First-principles data

PBEsol run on BiCuSr (space group No. 187) finished: ΔEf = -0.50 eV atom⁻¹
GAM run on CoFeMn2N4 (space group No. 82), Ni_Mn (site 1 of 2), 1/8 substitution finished: average DOS within approximately ±0.4 eV of the Fermi level = 0.763 states/eV per atom
r²SCAN+SOC run on Pt2RhB (space group No. 59), neutral v_Rh, calculated in a cell of 32 atoms finished: average DOS within approximately ±0.4 eV of the Fermi level = 0.628 states/eV per atom
PBEsol run on NiCo2PdGe2 (space group No. 156) finished: mean atomic volume = 12.0 Å3/atom
HSE06 run on IrRbPoO6 (space group No. 149), neutral Li_i, calculated in a cell of 27 atoms finished: calculated largest Eg near the Fermi energy = 0.587 eV, calculated E_LUMO − E_HOMO = 0.587 eV, net spin magnetization integrated over the cell = 5 μB, max. atomic spin moment ms = 1.101 μB
r2SCAN run on GaInMo2O8 (space group No. 44) finished: average DOS within approximately ±0.4 eV of the Fermi level = 0.238 states/eV per atom, spin polarization near the Fermi level = 79.33 %, max. atomic spin moment ms = 1.235 μB, MoGaO4–MoInO4 mixing energy (I41md endmembers as reference) = 13.96 meV/atom
HISS run on Cu4Y3Si2 (space group No. 12), (0 0 1) face, thickness t = 7.7 Å finished: work function = 3.46 eV
PBEsol+DMFT run on Fe2Ba3O5Te (space group No. 123), N_O (site 2 of 2), 1/15 substitution (remark: not the ground state) finished: largest long-lived d-shell local moment in the paramagnetic state = 4.677 μB, max. d-shell μ_inst = 4.709 μB
HSE06 run on Ga2Ca2Sr (space group No. 139), Ta_Sr, 1/5 substitution finished: ΔE_sub = 3.92 eV
HSE06 run on BiK3As6Se12 (space group No. 147), neutral v_K (12-fold site), calculated in a cell of 44 atoms finished: calculated largest Eg near the Fermi energy = 2.071 eV, calculated E_LUMO − E_HOMO = 0.000 eV
r2SCAN run on corundum-type V2O3 (space group R-3c), (10-11) surface, 4.0 Å film finished: magnetic moment per atom = 0.40 μB/atom
HSE06 run on Al2SrTe4 (space group No. 125), (1 0 1) face, thickness t = 7.7 Å finished: average nearest-neighbor distance = 2.656 Å, extent of the slab's atomic coordinates along the surface normal = 7.061 Å, minimum interatomic distance = 2.450 Å